ωB97X-D3(BJ) run on gaseous [CuBr]2, name: copper monobromide dimer finished: vibrational wavenumber in the harmonic approximation (mode 1 out of 6, lowest first) = 68 cm⁻¹, vibrational wavenumber in the harmonic approximation (mode 2 out of 6, lowest first) = 136 cm⁻¹, vibrational wavenumber in the harmonic approximation (mode 3 out of 6, lowest first) = 149 cm⁻¹, vibrational wavenumber in the harmonic approximation (mode 4 out of 6, lowest first) = 189 cm⁻¹, vibrational wavenumber in the harmonic approximation (mode 5 out of 6, lowest first) = 252 cm⁻¹, vibrational wavenumber in the harmonic approximation (mode 6 out of 6, lowest first) = 259 cm⁻¹
HSE06 at r2SCAN's lattice run on α-Al2O3, H_i-C_O associate, charge 0, C1 symmetry, local vibrational mode: the 2nd highest of 2, a bend or wag of H across its bond to C finished: harmonic frequency ω = 1190 cm⁻¹
r2SCAN run on zircon-type HfSiO4, point defect Si_Hf, charge 0, Cs symmetry, local vibrational mode: the 4th highest of 4, mostly of atoms other than the defect's Si, in a phonon gap (remark: its lab check passed, but had no case like this; the structure may be metastable in r2SCAN; may lie within the host's longitudinal optical band) finished: harmonic frequency ω = 720 cm⁻¹, harmonic frequency with the defect's ²⁸Si replaced by ³⁰Si = 719 cm⁻¹, ω_harm (¹⁶O→¹⁸O, one O at 1.74 Å from defect Si) = 702 cm⁻¹
PBEsol run on otherwise H-covered Si(001)-2×1, band of the Si-H stretch of SiH bonded to two Si (one mode per cell) at the reacting site after the step Cl* + H* → HCl(g) (with both atoms from the first of two neighbouring top atoms that aren't dimerised (SiH-Cl and SiH-H); each site atom also has an outer H), 2.4 nm² cell (remark: the product may have lower forms) finished: harmonic frequency ω = 2091 cm⁻¹
r2SCAN+rVV10 run on amorphous SiO2 with 4.1 OH/nm², band of the O-H stretch of OH bonded to Si (2 modes per cell) at the reacting site before the step O-H* + HfCl4 → O-HfCl3* + HCl, A_cell = 1.5 nm² (remark: such values missed their lab check in r2SCAN+rVV10; one small patch, and a learned potential made the glass) finished: mean harmonic wavenumber weighted by IR intensity = 3847 cm⁻¹, anharmonic vibrational frequency in the Morse approximation = 3663 cm⁻¹, harmonic wavenumber after deuteration (H → D) = 2802 cm⁻¹
PBEsol at r2SCAN's lattice run on InGaZnO4 (P2/m, No. 10), point defect Si_Ga, Ga and Zn ordered in rows, charge +1, Cs symmetry, local vibrational mode: the 2nd highest of 4 (remark: its lab check passed, but had no case like this) finished: harmonic frequency ω = 819 cm⁻¹
ωB97X-D3(BJ) run on gaseous CoOBr⁺, quartet, rearranged, cation of: bromooxocobalt finished: vibrational wavenumber in the harmonic approximation (mode 1 out of 3, lowest first) = 174 cm⁻¹, vibrational wavenumber in the harmonic approximation (mode 2 out of 3, lowest first) = 604 cm⁻¹, vibrational wavenumber in the harmonic approximation (mode 3 out of 3, lowest first) = 681 cm⁻¹
HSE06 run on 2H-MoS2 (P63/mmc, No. 194), H_i-H_i associate, 2H polytype, at the measured lattice, charge 0, Ci symmetry, local vibrational mode: the 3rd highest of 4, mainly a rattling of the whole H2 molecule finished: harmonic frequency ω = 640 cm⁻¹
r2SCAN run on rhombohedral LaAlO3, V_La-N_O associate, charge +2, C1 symmetry, local vibrational mode: the 2nd highest of 3 found about its light atoms, an asymmetric O-N-O stretch (remark: its lab check passed, but had no case like this; the structure may be metastable in r2SCAN; further local modes may be missing) finished: harmonic frequency ω = 1099 cm⁻¹, harmonic wavenumber after ¹⁴N → ¹⁵N isotopic substitution at the defect N atom = 1076 cm⁻¹
RPBE at r2SCAN's lattice run on beta-Ga2O3, H_i-H_i associate, charge 0, Cs symmetry, local vibrational mode: the highest of 4, mainly a stretch of H-H (remark: the structure may be metastable in r2SCAN) finished: harmonic frequency ω = 4299 cm⁻¹
rev-vdW-DF2 run on clean Si0.75Ge0.25(001)-2×1, band of the symmetric Si-H stretch of SiH3 bonded to Si (one mode per cell) at the reacting site after the step SiH4(g) → SiH3* + H* (at the two atoms of one dimer (bare Si and bare Si)), A_cell = 2.4 nm² (remark: the product may have lower forms) finished: harmonic frequency ω = 2114 cm⁻¹
r2SCAN run on cuprite (Cu2O), H_i-Na_Cu associate, charge 0, C1 but nearly Cs symmetry, local vibrational mode: the highest of 3 finished: harmonic frequency ω = 1170 cm⁻¹, ω_harm (defect H → D) = 840 cm⁻¹
rev-vdW-DF2 run on β-Si3N4(0001) with 6.0 NH2 and 6.0 NH per nm², band of the bend of NH bonded to two Si (the lower in wavenumber of 2 such; one mode per cell) at the reacting site before the step N-H* + SiMe3Cl → N-SiMe2Cl* + CH4, 1.5 nm² cell (remark: such values missed their lab check in r2SCAN+rVV10; less sure, as it couples to atoms that were held) finished: harmonic frequency ω = 781 cm⁻¹
rev-vdW-DF2 run on (-111) facet of monoclinic HfO2 hydroxylated to 2.3 terminal and 2.3 bridging OH sites per nm², band of the O-H stretch of hydrogen-bonded OH bonded to two Hf (the higher in wavenumber of 2 such; one mode per cell) at the reacting site after the step O-H* + WF6 → O-WF5* + HF, A_cell = 1.3 nm² (remark: such values missed their lab check in r2SCAN+rVV10; the product may have lower forms) finished: harmonic frequency ω = 3425 cm⁻¹
ωB97X-D3(BJ) run on gaseous AsCl3, name: arsenic trichloride finished: vibrational wavenumber in the harmonic approximation (mode 1 out of 6, lowest first) = 157 cm⁻¹, vibrational wavenumber in the harmonic approximation (mode 2 out of 6, lowest first) = 158 cm⁻¹, vibrational wavenumber in the harmonic approximation (mode 3 out of 6, lowest first) = 202 cm⁻¹, vibrational wavenumber in the harmonic approximation (mode 4 out of 6, lowest first) = 416 cm⁻¹, vibrational wavenumber in the harmonic approximation (mode 5 out of 6, lowest first) = 416 cm⁻¹, vibrational wavenumber in the harmonic approximation (mode 6 out of 6, lowest first) = 442 cm⁻¹
PBEsol at r2SCAN's lattice run on monoclinic ZrO2 (P21/c, No. 14), C_O-Al_Zr associate, charge +3, at a 3-fold site of O, C1 symmetry, local vibrational mode: the highest of 3, mainly a stretch of O-C (remark: its lab check passed, but had no case like this) finished: harmonic frequency ω = 1446 cm⁻¹
ωB97X-D3(BJ) run on gaseous AsCl2Br⁺, doublet, cation of: bromodichloroarsine finished: vibrational wavenumber in the harmonic approximation (mode 1 out of 6, lowest first) = 123 cm⁻¹, vibrational wavenumber in the harmonic approximation (mode 2 out of 6, lowest first) = 142 cm⁻¹, vibrational wavenumber in the harmonic approximation (mode 3 out of 6, lowest first) = 172 cm⁻¹, vibrational wavenumber in the harmonic approximation (mode 4 out of 6, lowest first) = 336 cm⁻¹, vibrational wavenumber in the harmonic approximation (mode 5 out of 6, lowest first) = 475 cm⁻¹, vibrational wavenumber in the harmonic approximation (mode 6 out of 6, lowest first) = 497 cm⁻¹
ωB97X-D3(BJ) run on gaseous AlOBr, name: bromooxoaluminium finished: vibrational wavenumber in the harmonic approximation (mode 1 out of 4, lowest first) = 177 cm⁻¹, vibrational wavenumber in the harmonic approximation (mode 2 out of 4, lowest first) = 177 cm⁻¹, vibrational wavenumber in the harmonic approximation (mode 3 out of 4, lowest first) = 392 cm⁻¹, vibrational wavenumber in the harmonic approximation (mode 4 out of 4, lowest first) = 1144 cm⁻¹
ωB97X-D3(BJ) run on gaseous MoOBr2⁺, doublet, cation of: dibromooxomolybdenum finished: vibrational wavenumber in the harmonic approximation (mode 1 out of 6, lowest first) = 70 cm⁻¹, vibrational wavenumber in the harmonic approximation (mode 2 out of 6, lowest first) = 146 cm⁻¹, vibrational wavenumber in the harmonic approximation (mode 3 out of 6, lowest first) = 226 cm⁻¹, vibrational wavenumber in the harmonic approximation (mode 4 out of 6, lowest first) = 332 cm⁻¹, vibrational wavenumber in the harmonic approximation (mode 5 out of 6, lowest first) = 406 cm⁻¹, vibrational wavenumber in the harmonic approximation (mode 6 out of 6, lowest first) = 1159 cm⁻¹
ωB97X-D3(BJ) run on gaseous Ru(N2)⁻, doublet, anion of: (dinitrogen)ruthenium finished: vibrational wavenumber in the harmonic approximation (mode 1 out of 4, lowest first) = 349 cm⁻¹, vibrational wavenumber in the harmonic approximation (mode 2 out of 4, lowest first) = 351 cm⁻¹, vibrational wavenumber in the harmonic approximation (mode 3 out of 4, lowest first) = 514 cm⁻¹, vibrational wavenumber in the harmonic approximation (mode 4 out of 4, lowest first) = 2135 cm⁻¹
RPBE at r2SCAN's lattice run on zinc-blende SiGe (F-43m), interstitial F next to interstitial O, an ordered alloy, charge -1, Cs symmetry, local vibrational mode: the highest of 7 found about its light atoms, mainly a stretch of Si-O (remark: the defect has a further local mode, which wasn't calculated) finished: harmonic mode frequency ω (64-site supercell, Brillouin zone sampled at one point) = 901 cm⁻¹
ωB97X-D3(BJ) run on gaseous GeFCl, name: chlorofluorogermylene finished: vibrational wavenumber in the harmonic approximation (mode 1 out of 3, lowest first) = 214 cm⁻¹, vibrational wavenumber in the harmonic approximation (mode 2 out of 3, lowest first) = 414 cm⁻¹, vibrational wavenumber in the harmonic approximation (mode 3 out of 3, lowest first) = 680 cm⁻¹
r2SCAN run on 4H-SiC, O_i-H_i associate, 4H polytype, charge -1, Cs symmetry, local vibrational mode: the 3rd highest of 4 (remark: the structure may be metastable in r2SCAN) finished: harmonic frequency ω = 1352 cm⁻¹, ω_harm (defect H → D) = 1006 cm⁻¹
PBEsol run on 2H-WSe2, point defect O_Se, 2H polytype, at the measured lattice, charge 0, C3v symmetry, local vibrational mode: the highest of 3 finished: harmonic frequency ω = 512 cm⁻¹